Calculated properties

formula  symmetry  theory  m_e* [m_e]
LiN3Si2  Cmc2_1, no. 36  r2SCAN  0.78
potassium trithioantimonate(III) (K3SbS3)  P2_13, no. 198  r2SCAN+rVV10  1.70
AsBaBrSr  R3m, no. 160  r2SCAN+rVV10  0.46
BCu2InS4  I-4, no. 82  r2SCAN  0.25
lanthanum oxide nitrate (LaO(NO3))  Pmmn, no. 59  r2SCAN  6.10
2H-TaS2  P63/mmc  HSE06  2.40
wurtzite-derived manganese germanium nitride  -  r2SCAN  0.32
Ca2O3Sr  P-3m1, no. 164  r2SCAN  0.56
InGeS3  P-31m  r2SCAN+rVV10  0.21
MoN3Y  Cmcm, no. 63  r2SCAN  0.91
RbBeP  Pnma  r2SCAN+rVV10  1.30
NpRb3Se8Y3  R-3m, no. 166  r2SCAN+rVV10  4.20
Cl4CoLi2  P2/m, no. 10  r2SCAN+U  38.00
Bi2MgTe4  R-3m  r2SCAN+rVV10  0.24
H4MnO4P2  R-3, no. 148  r2SCAN  4.00
C20H36Sn2  P-1, no. 2  r2SCAN+rVV10  0.82
CoCsS2  C2/m, no. 12  r2SCAN+rVV10  3.20
ClFeO7Te3  P2_1/c, no. 14  r2SCAN+U+rVV10  46.00
GdSe4SiTl  P2_1, no. 4  r2SCAN+rVV10  4.00
strontium tellurite (SrTeO3)  R-3, no. 148  r2SCAN+rVV10  1.70
Br8In2RbTl  I-4, no. 82  r2SCAN+rVV10  0.98
LaLiNiSn  F-43m, no. 216  r2SCAN  0.69
Cl5KMnSn  C2/c, no. 15  r2SCAN+U+rVV10  3.10
BaMgMnTe3  Cmcm, no. 63  r2SCAN+rVV10  0.57
AmTiSbO6  P312  r2SCAN  6.30
Ca3SmSb3  Cc  r2SCAN+rVV10  1.30
CrMg6NiO8  P4/mmm, no. 123  r2SCAN+U  1.60
Ba3OSi  Pnma, no. 62  r2SCAN+rVV10  0.48
CrO12TeW2  P1, no. 1  r2SCAN  3.90
Cl4CuSc  C2/c, no. 15  r2SCAN+rVV10  2.10
C9H8OS  P212121  r2SCAN+rVV10  4.50
CaYAuS3  Cmcm  r2SCAN  0.69